DFT results

Crystal & Symmetry & Method & Formation energy from the elements [eV per atom] \\
\hline
GaSr2VO6 & P4/mmm & PBE & -2.50 \\